Calculated properties

[PBEsol] monoclinic Ni3CoSi4 (space group Pm, #6), neutral nickel vacancy defect (VNi) (site 1 of 3), 32-atom supercell, elemental reference states: defect formation enthalpy ΔHf = 2.16 eV
[PBE] rhombohedral Ge3Si3N8 (space group R3, #146), neutral nitrogen vacancy defect (VN) (next to 2 Ge and 1 Si), 28-atom supercell, elemental reference states: defect formation enthalpy ΔHf = 2.91 eV